First-principles data

AgCu<sub>2</sub>F<sub>8</sub> (I222)
functional: DFT (r2SCAN)
on-site magnetic moment m_Ag: 0.54 μB

SrI<sub>2</sub>·2H<sub>2</sub>O (C2/c)
functional: DFT (r2SCAN)
hole effective mass along [001]: 0.39 m₀
hole eff. mass (b direction): 2.4 m₀
hole effective mass along a*: 16 m₀

Mg<sub>16</sub>GaAl<sub>12</sub> (I-43m)
functional: DFT (r2SCAN)
Ga 4s contribution to N(E<sub>F</sub>) in states per eV per Ga atom: 0.089
Ga 4p contribution to N(E<sub>F</sub>) in states per eV per Ga atom: 0.46
Al 3p contribution to N(E<sub>F</sub>) in states per eV per Al atom: 0.29

Nb2As (Pnma)
functional: DFT (r2SCAN)
CIELAB lightness L*: 79
redness (a*): 1
CIELAB yellow-blue coordinate b*: 3
colour coordinate C* (CIELAB): 3

C<sub>10</sub>H<sub>6</sub>N<sub>2</sub>O<sub>4</sub>S<sub>2</sub> (P2<sub>1</sub>/c)
functional: r2SCAN+rVV10
EFG tensor eigenvalue V<sub>zz</sub> for N: -7.85 ×10²¹ V/m²
(V<sub>xx</sub> − V<sub>yy</sub>)/V<sub>zz</sub> at the N site: 0.11
magnitude of the N quadrupole coupling constant: 3.88 MHz
highest N NQR frequency: 3.02 MHz
EFG tensor eigenvalue V<sub>zz</sub> for S: -22.3 ×10²¹ V/m²
(V<sub>xx</sub> − V<sub>yy</sub>)/V<sub>zz</sub> at the S site: 0.80

ordered SnSe<sub>1.5</sub>S<sub>0.5</sub> (Pm)
functional: r2SCAN+rVV10 shifted to the HSE06 gap
computed E<sub>onset</sub> − E<sub>g</sub>: 0.57 eV
threshold energy for direct absorption of 10 per micrometer: 2.29 eV
linear absorption coefficient (direct transitions, 589 nm): 4.0 per μm
theoretical maximum power conversion efficiency of a 0.5 μm thick solar cell from direct absorption: 17.0 %

Na<sub>2</sub>MgS<sub>2</sub> (Ibam)
functional: DFT (r2SCAN)
formation energy from the elements: -1.42 eV/atom

Y<sub>2</sub>ZnSb (Amm2)
functional: r2SCAN+rVV10
unscreened plasma energy of the conduction electrons: 3.11 eV
lowest bare plasma energy over all polarisations: 2.23 eV
lowest-energy plasmon: 13.67 eV
solar absorptance of an opaque sample: 56 %
T<sub>vis</sub> of a 10 nm film: 40 %
bandwidth of hyperbolic dispersion: 0.00 eV